First-principles data

formula  space group  system  functional  TC (energy-mapping method) [K]
Fe2Zn3SiS8  Aem2  transition: Curie  r2SCAN fit to orders, Monte Carlo  385